Simulation summary

When a silicon substitutional on zirconium (Si_Zr) in ordered PbZr0.5Ti0.5O3 (R3m) (μ_i = μ_i(pure element) for every species) is calculated with r2SCAN with HSE06 band edges (remark: not checked against measurements), the E_form (E_F at midgap) is 2.62 eV and the favored charge state for the Fermi level at the gap center is 0.00 e.